DFT results

[hybrid DFT (HSE06)] scandium cobalt boride ScCo₃B₂ in P6/mmm, +3% strain applied along the [112̄0] axis: density of states N(E) averaged over approximately E_F ± 0.2 eV = 0.220 states/eV per atom, elastic strain energy = 8.932 meV per atom, tension-positive uniaxial stress = 9.944 GPa